* ErAuSn (space group P63mc): HSE06 hybrid DFT magnetic moment per atom 1.00 Bohr magnetons per atom
* Ni₂PtFe (space group #139), (100) slab, 5.5 Å thin film: BEEF-vdW magnetic moment per atom 1.21 Bohr magnetons per atom
* MoRbPO₅Cl (space group #129), (100) slab, 9.7 Å thin film: DFT-LDA magnetic moment per atom 0.11 Bohr magnetons per atom
* NiCoLa₂O₆ (space group #148), (112̄0) slab, 5.4 Å thin film: GGA-PBEsol magnetic moment per atom 0.33 Bohr magnetons per atom
* Cr2Fe4AlGa (space group P-4m2): r2SCAN meta-GGA magnetic moment per atom 1.88 Bohr magnetons per atom
* Al₆Ni₃PtCo₂ (space group #10), (100) slab, 12.2 Å thin film: HSE06 hybrid DFT magnetic moment per atom 0.23 Bohr magnetons per atom
* MnCd₄S₄Se (space group #82), (100) slab, 13.8 Å thin film: HISS magnetic moment per atom 0.50 Bohr magnetons per atom
* Al₅NiPt₂Co₂ (space group #38): GGA-PBEsol magnetic moment per atom 0.06 Bohr magnetons per atom
* Co₃Ti (space group #139), (100) slab, 3.6 Å thin film: GGA-PBEsol magnetic moment per atom 0.64 Bohr magnetons per atom
* Mn3Si (space group Pmmn), (001) surface, 8.5 Å film: GGA-PBEsol (remark: doubtful) magnetic moment per atom 0.57 Bohr magnetons per atom
* Nd₂O₂S (neodymium oxysulfide) (space group #164): sX-LDA magnetic moment per atom 1.20 Bohr magnetons per atom
* Al₃CoRhIr (space group #99), (110) slab, 6.2 Å thin film: r2SCAN meta-GGA (remark: doubtful) magnetic moment per atom 0.14 Bohr magnetons per atom